Simulation summary

crystal; symmetry; case; theory; result
Th2S3-type titanium sesquioxide; Pnma; start: r²SCAN; G0W0 from r2SCAN; "least direct gap by G0W0 from r2SCAN 0.64 eV; excess of the least direct gap over the band gap by G0W0 from r2SCAN 0.09 eV"
chalcopyrite CaGeN₂; -; -; r2SCANh; theoretical band gap 4.1 eV